Calculated properties

r2SCAN predicts that triclinic Fe2N in P-1 has a shear modulus of 78 GPa and a modulus of elasticity of 203 GPa.

r2SCAN gives monoclinic ZnTc2Si3 in C2 a shear modulus of 134 GPa and a modulus of elasticity of 334 GPa.

r2SCAN gives CoBe2Si in I-4m2 a shear modulus of 128 GPa and a modulus of elasticity of 313 GPa.

PBEsol gives orthorhombic Fe2Mn2Cr2Si5 in Ibam a shear modulus of 110 GPa and a modulus of elasticity of 282 GPa.